Computed values

Formula, Symmetry, Theory, Calculated bandgap [eV]
LuCdSn, No. 216, DFT (PBEsol), 0.00
Pt2SiGe, No. 26, DFT (LDA), 0.00